Compound & Space group & Case & Method & Remark & Result \\
\hline
Al$_{5}$Bi$_{2}$GaPSb$_{3}$ & Cm & - & r2SCAN & - & formation energy -0.20 eV/atom \\
Hg$_{2}$MgSe$_{3}$ & P$\bar{3}$m1 & - & SCAN+rVV10 & - & formation energy -0.45 eV/atom \\
Ca$_{2}$LaMg$_{4}$Si$_{4}$Y & C2/m & - & HSE06 & - & computed energy gap 0.00 eV \\
Cd$_{2}$S$_{3}$Sn$_{2}$Te & Cm & using the Pb$_{2}$Sn$_{2}$S$_{3}$Te cell parameters & HSE06 & - & computed minimum direct band gap 1.118 eV; median optical excitation energy 3.169 eV \\
SnTa & F$\bar{4}$3m & - & HSE06 & - & average volume per atom 30.9 Å³/atom \\
yttrium oxytelluride & I4/mmm & (110) plane strained biaxially by +2% & r2SCAN & - & computed minimum direct band gap 2.621 eV \\
C$_{4}$H$_{12}$I$_{6}$O$_{4}$Ta$_{2}$ & P$\bar{1}$ & - & LDA & - & computed minimum direct band gap 1.551 eV \\
Se$_{6}$TlU$_{2}$ & Immm & (001) plane strained biaxially by +1.2% & HSE06 & - & computed energy gap 0.00 eV \\
CuNb$_{7}$ & I4/mmm & - & PBEsol & - & DOS near E$_{F}$ (about ±0.2 eV) 1.028 states/eV per atom \\
AuIr$_{3}$Y$_{4}$ & P4/mmm & uniaxial ε_[100] = +3%, ε$_{⊥}$ = 0 & TM & doubtful & DOS near E$_{F}$ (about ±0.2 eV) 0.487 states/eV per atom \\
FeCo2Zn & Fm-3m & - & HSE06 & - & formation energy -0.15 eV/atom \\
Ba$_{3}$CaCo$_{2}$O$_{8}$ & P$\bar{3}$m1 & - & PBEsol & not the ground state & formation energy -2.08 eV/atom \\
FeNi2Se4 & C2/m & spins parallel & r2SCAN & doubtful: it relaxed to a cell whose proportions differ from the given one's by over 8% & DOS near E$_{F}$ (about ±0.4 eV) 0.472 states/eV per atom; spin polarisation of the electronic states near the Fermi level -48.28 %; largest single-site spin moment (m$_{max}$) 3.306 μB \\
AlCo$_{7}$ & Fm$\bar{3}$m & - & v2-sregTM & - & magnetic moment 1.35 μB per atom \\
Au$_{2}$SbSn & Pmc2$_{1}$ & - & r2SCAN & doubtful: it includes the strain energy of another functional's geometry & formation energy -0.02 eV/atom \\
MnRu4CuGa2 & P4/mmm & - & LDA & - & magnetic moment 0.28 μB per atom \\